Calculations on Ti2Rh2Co3Ni (space group Fmmm) with WC yield an electronic DOS in a window of about ±0.2 eV centered on the Fermi energy of 1.133 states/eV per atom.
Calculations on Mg2Pd3Ga (space group P-3m1) with DFT-PBEsol yield an electronic DOS in a window of about ±0.2 eV centered on the Fermi energy of 0.395 states/eV per atom, a direction-averaged Drude plasma frequency of 7.091 eV, an in-plane Drude plasma frequency of 7.175 eV, an ωp ∥ c of 6.918 eV, a ρ0λ averaged over transport directions of 8.681 10⁻¹⁶ Ω m² and a basal-plane ρλ of 8.422 10⁻¹⁶ Ω m².
Calculations on LaY2Cd (space group P4/mmm) (on the lattice of LaY2In) with rev-vdW-DF2 yield an electronic DOS in a window of about ±0.2 eV centered on the Fermi energy of 1.342 states/eV per atom and a mean Fermi speed of 2.559 10⁵ m/s.
With hybrid DFT (HSE06), we obtain for AuInSn (space group P2/m) an electronic DOS in a window of about ±0.2 eV centered on the Fermi energy of 0.347 states/eV per atom.
With hybrid DFT (HSE06), we obtain for IrGe2 (space group Pnnm) an electronic DOS in a window of about ±0.2 eV centered on the Fermi energy of 0.291 states/eV per atom.
With DFT-PBEsol, we obtain for HfCu4ZnAl2 (space group P4/mmm) an electronic DOS in a window of about ±0.2 eV centered on the Fermi energy of 0.309 states/eV per atom, a Hill shear modulus of 60.62 GPa, a Young's modulus (Voigt–Reuss–Hill average) of 158.4 GPa, an elastic tensor component C11 of 233.5 GPa, an elastic tensor component C12 of 61.60 GPa and an elastic tensor component C13 of 114.8 GPa.
With DFT (LDA), we obtain for Zr2AgAl (space group Pmm2) (on the lattice of Zr2AgIn) an electronic DOS in a window of about ±0.2 eV centered on the Fermi energy of 0.763 states/eV per atom and a mean Fermi speed of 2.981 10⁵ m/s.
Calculations on PbO2 (space group C2/m) (at 12 GPa) with hybrid DFT (HSE06) yield an electronic DOS in a window of about ±0.2 eV centered on the Fermi energy of 0.102 states/eV per atom.
Calculations on A15 Ta3Pt with HISS+SOC yield an electronic DOS in a window of about ±0.2 eV centered on the Fermi energy of 0.752 states/eV per atom.
With BEEF-vdW, we obtain for PtCoO2 delafossite (+4.5% shear strain between [1-100] and [11-20]) an electronic DOS in a window of about ±0.2 eV centered on the Fermi energy of 0.224 states/eV per atom, a mean Fermi speed of 4.770 10⁵ m/s, an elastic strain energy of 5.902 meV per atom and a shear stress σs of 3.988 GPa.
With hybrid DFT (HSE06), we obtain for YRuCu (space group Imma) (-2% biaxial strain in the (001) plane) an electronic DOS in a window of about ±0.2 eV centered on the Fermi energy of 0.422 states/eV per atom, an elastic strain energy of 9.467 meV per atom and an average in-plane stress (tensile positive) of -4.618 GPa.
With optPBE-vdW, we obtain for Heusler MnPd2Ge (space group Fm-3m) an electronic DOS in a window of about ±0.2 eV centered on the Fermi energy of 0.555 states/eV per atom, a mean Fermi speed of 5.275 10⁵ m/s, a spin polarisation near the Fermi level of -3.79 % and a largest on-site spin moment of 3.850 Bohr magnetons.
Calculations on Ti3WAl4 (space group C2/m) with hybrid DFT (HSE06) yield an electronic DOS in a window of about ±0.2 eV centered on the Fermi energy of 0.513 states/eV per atom.
With rMS-RPBEl, we obtain for TaMo5 (space group Cmmm) (+2% biaxial strain in the (001) plane) an electronic DOS in a window of about ±0.2 eV centered on the Fermi energy of 0.507 states/eV per atom.
With DFT (LDA), we obtain for Ti3NbAl4 (space group C2) (remark: doubtful: the average over energy may be far from the value at the Fermi level itself, and can even change the other way) an electronic DOS in a window of about ±0.2 eV centered on the Fermi energy of 0.814 states/eV per atom.
With DFT (LDA), we obtain for Cu5Si (space group P-62m) an electronic DOS in a window of about ±0.2 eV centered on the Fermi energy of 0.315 states/eV per atom.
Calculations on YCuInGa4 (space group P4/mmm) with AM05+SOC yield an electronic DOS in a window of about ±0.2 eV centered on the Fermi energy of 0.398 states/eV per atom.
Calculations on Ag2CuAl (space group P4mm) with DFT (LDA) yield an electronic DOS in a window of about ±0.2 eV centered on the Fermi energy of 0.253 states/eV per atom and a mean Fermi speed of 11.04 10⁵ m/s.
Calculations on C15 NbCo2 (+2% uniaxial strain along [111]) with DFT (r2SCAN) yield an electronic DOS in a window of about ±0.2 eV centered on the Fermi energy of 1.496 states/eV per atom, an elastic strain energy of 5.455 meV per atom and a tension-positive uniaxial stress of 6.740 GPa.
With DFT (r2SCAN), we obtain for Mo2TaW2N5 (space group P3m1) an electronic DOS in a window of about ±0.2 eV centered on the Fermi energy of 0.442 states/eV per atom.
With TPSS, we obtain for MgPtCu4 (space group F-43m) an electronic DOS in a window of about ±0.2 eV centered on the Fermi energy of 0.356 states/eV per atom.
With SCAN+rVV10, we obtain for rock-salt TiN (space group Fm-3m) (+2% biaxial strain in the (111) plane, other dimensions held) an electronic DOS in a window of about ±0.2 eV centered on the Fermi energy of 0.427 states/eV per atom, a mean Fermi speed of 7.001 10⁵ m/s, an elastic strain energy of 18.30 meV per atom and an average in-plane stress (tensile positive) of 12.67 GPa.
Calculations on Au3CuAg2 (space group C2/m) (-1.5% uniaxial strain along [010]) with rev-vdW-DF2 yield an electronic DOS in a window of about ±0.2 eV centered on the Fermi energy of 0.255 states/eV per atom.
With HSE12s, we obtain for YAg2Ga2 (space group I4/mmm) an electronic DOS in a window of about ±0.2 eV centered on the Fermi energy of 0.435 states/eV per atom.
Calculations on D019 Ni3Sn (-1.6% biaxial strain in the (10-10) plane) with DFT-PBEsol yield an electronic DOS in a window of about ±0.2 eV centered on the Fermi energy of 0.583 states/eV per atom, an elastic strain energy of 6.873 meV per atom and an average in-plane stress (tensile positive) of -5.641 GPa.
With DFT-PBEsol, we obtain for Sc2SnC (space group R-3m) an electronic DOS in a window of about ±0.2 eV centered on the Fermi energy of 0.384 states/eV per atom, a mean Fermi speed of 5.122 10⁵ m/s, a Hill shear modulus of 64.41 GPa, a Young's modulus (Voigt–Reuss–Hill average) of 158.8 GPa, an elastic tensor component C11 of 203.8 GPa and an elastic tensor component C12 of 60.11 GPa.
Calculations on TiTaNi2Al4 (space group Pmm2) (-1% uniaxial strain along [001]) with DFT (LDA) yield an electronic DOS in a window of about ±0.2 eV centered on the Fermi energy of 0.740 states/eV per atom.
Calculations on Ba2CuSi (space group R3m) (on the lattice of Ba2PtSi) with DFT (r2SCAN) yield an electronic DOS in a window of about ±0.2 eV centered on the Fermi energy of 0.656 states/eV per atom, a mean Fermi speed of 3.232 10⁵ m/s, a direction-averaged Drude plasma frequency of 2.430 eV, an in-plane Drude plasma frequency of 2.717 eV, an ωp ∥ c of 1.716 eV and a ρ0λ along c of 57.80 10⁻¹⁶ Ω m².
Calculations on Mg3Ru2Ag (space group P4/mmm) with PBEsol+SOC yield an electronic DOS in a window of about ±0.2 eV centered on the Fermi energy of 0.800 states/eV per atom, a largest on-site spin moment of 0.704 Bohr magnetons and a maximum absolute m_orb over all atomic sites of 0.040 Bohr magnetons.
Calculations on Pd2Cu (space group I4/mmm) with DFT (LDA) yield an electronic DOS in a window of about ±0.2 eV centered on the Fermi energy of 1.171 states/eV per atom and a mean Fermi speed of 3.205 10⁵ m/s.
Calculations on NbWAl (space group Cmcm) with optB88-vdW yield an electronic DOS in a window of about ±0.2 eV centered on the Fermi energy of 0.420 states/eV per atom.
Calculations on Pd3TeS3Se2 (space group Cm) (on the lattice of Pt3TeS3Se2) with DFT (LDA) yield an electronic DOS in a window of about ±0.2 eV centered on the Fermi energy of 0.410 states/eV per atom.